Calculated properties

[r2SCAN+rVV10] amorphous SiO2 surface with 4.1 OH groups per nm², band of the Si-O stretch of OH bonded to Si (mixed with the bend of OH bonded to Si; motion of the slab's own bonds; the higher in wavenumber of 2 such; one mode per cell) at the reacting site after the step O-H* + SiH3(NiPr2) → O-SiH3* + HNiPr2, 1.5 nm² surface cell (remark: one small patch, and a learned potential made the glass; the product may have lower forms): contribution of the assigned motion to the band = 55 %